DFT results

r2SCAN ΔSCF on r2SCAN+rVV10 geometries predicts that a Cl atom (in AlCl2; bonded to Al; one of 2 alike) of reacted AlMeCl2 (split into AlCl2 (on Si) and CH3 (on Si)) on adsorbate-free Si(100) with buckled Si-Si dimers in a p(2×2) arrangement (θ = 0.85 nm⁻²) (remark: not checked against measurements; other products may be lower) has a core-level Cl 2p3/2 binding-energy shift (relative to Cl bonded to Al in gaseous AlMeCl2) of -1.32 eV, an initial-state part of the Cl 2p3/2 shift (relative to Cl bonded to Al in gaseous AlMeCl2) of 0.50 eV and a final-state (screening) part of the Cl 2p3/2 shift (relative to Cl bonded to Al in gaseous AlMeCl2) of -1.82 eV.
PBEsol ΔSCF on r2SCAN+rVV10 geometries predicts that a Cl atom (bonded to Al, and to Mo of the surface; one of 2 alike) of intact adsorbed AlCl3 on Mo(110) surface with a 1/2 ML (2×1) oxygen overlayer in threefold sites (θ = 0.89 nm⁻²) (remark: not checked against measurements; at best metastable, as a reacted form is lower) has a Cl 2p3/2 core-electron binding energy shift (ΔCEBE) relative to Cl bound to Al in an isolated AlCl3 molecule once the adsorbate-free substrate's work function is added of -2.10 eV.